Computed values

TaW2Mo in Imm2; MACE-MPA-0 (machine-learned potential); V/N: 16.4 Å³/atom
Cs₂MgSiTe₄ in #121; DFT (r2SCAN); hole conductivity effective mass (directional harmonic mean): 0.622 m₀
CaIn₂Se₄ in #227; PET-OMat-S (machine-learned potential); GH: 8.10 GPa; aggregate Young's modulus Y (VRH): 22.97 GPa; stiffness matrix element C11: 48.43 GPa; stiffness matrix element C12: 44.98 GPa; stiffness matrix element C44: 19.50 GPa; polycrystalline Poisson's ratio ν (Hill average): 0.417
CaCu₂GeSi in #107; MACE-MPA-0 (machine-learned potential); bulk modulus K: 86 GPa
CuRh₂Zn in #119; hybrid DFT (HSE06); density of states within about 0.2 eV of the Fermi energy: 0.290 states/eV per atom; spin polarization near the Fermi level: -6.87 %; max. atomic spin moment ms: 0.681 μB
Ca₂PbSe₃ in #164; WC; ΔHf: -1.53 eV atom⁻¹
WReS₄ in #187; DFT (LDA) (remark: doubtful: it includes the strain energy of another functional's geometry); ΔHf: -0.73 eV atom⁻¹
Zn₃Al in #166, on the lattice of Au3Al; HSE12s (remark: doubtful); density of states within about 0.2 eV of the Fermi energy: 0.253 states/eV per atom; mean Fermi velocity ⟨vF⟩: 11.31 10⁵ m/s
CdCN₂ in #119; RPA@r2SCAN; ΔHf: 0.17 eV atom⁻¹
Cd₃In₂GaP₃Se₃ in #8, +1.6% biaxial strain in the (010) plane, other dimensions held; DFT-PBEsol; computed energy gap: 0.35 eV
Cs4Sn4Br5Cl7 in Pm; DFT (r2SCAN); volumetric mass density: 3.954 g cm⁻³; average nearest-neighbor distance: 2.902 Å; unit-cell parameter a: 9.329 Å; lattice parameter b: 4.385 Å; lattice parameter c: 16.98 Å; β (conventional cell): 90.04 deg
hexagonal Gd₂O₃ in #164, -2.4% biaxial strain in the (10-10) plane; DFT (r2SCAN); net spin moment: 2.80 Bohr magnetons per atom